Calculated properties

CdCu2GeS2Te2 (Fmm2, #42), neutral native S interstitial (S_i), 32-atom cell, chemical potentials of the pure elements by GGA-PBEsol -> formation energy 1.03 eV
F6GeK2Mn (R-3, #148), Ag replacing Ge (Ag_Ge), site fraction 1/4 by r2SCAN+rVV10 (remark: doubtful: the cell's symmetry or starting geometry may have kept it from a lower structure) -> calculated HOMO-LUMO gap 0.000 eV
Au2Co2Mn2NNi2 (Fmmm, #69) by r2SCAN meta-GGA -> density of states within about 0.4 eV of the Fermi energy 0.556 states/eV per atom, spin polarization near the Fermi level -27.88 %, maximum atom-resolved spin moment 3.469 μB
Sc2Zr2Ag (I4/mmm), neutral Zr vacancy, 25-atom cell, from the pure elements by HSE06 hybrid DFT (remark: doubtful: it includes the strain energy of another functional's geometry) -> formation energy 2.08 eV
N2ScTa (P63/mmc, #194), Y replacing Sc (Y_Sc), site fraction 1/8 by GGA-PBEsol -> substitutional energy 1.07 eV
Al2CaPt3 (P6/mmm, #191) by SevenNet-0 (machine-learned potential) -> modulus of rigidity (Hill average) 40.49 GPa, E_VRH 110.6 GPa, elastic tensor component C11 184.6 GPa, elastic tensor component C12 102.7 GPa, elastic tensor component C13 112.3 GPa, elastic tensor component C33 216.0 GPa
Sc6Ru5Ag (Immm), (001) surface, 20.2 Å film by r2SCAN meta-GGA -> electron work function 4.03 eV
Al3LaPt4 (R-3m, #166), Zn replacing Al (Zn_Al) (8-fold site), site fraction 1/21 by optB88-vdW (remark: doubtful: it includes the strain energy of another functional's geometry) -> substitutional energy 1.15 eV
AuNi4Sc (F-43m, #216) by r2SCAN meta-GGA -> bulk elastic modulus 183 GPa
Fe5Co (P-3m1), (11-20) surface, 5.9 Å film by r2SCAN meta-GGA -> density of states within about 0.2 eV of the Fermi energy 0.740 states/eV per atom, spin polarization near the Fermi level -61.79 %, maximum atom-resolved spin moment 2.997 μB
Cu2GeSeTe2 (Cmc21, #36), neutral Ge-on-Se antisite defect (Ge_Se), 36-atom cell, chemical potentials of the pure elements by PBEsol+D3 (remark: doubtful: it includes the strain energy of another functional's geometry) -> formation energy 0.58 eV
Fe15GaGe4 (P4/mmm) by SevenNet-l3i5 (machine-learned potential) -> bulk elastic modulus 169 GPa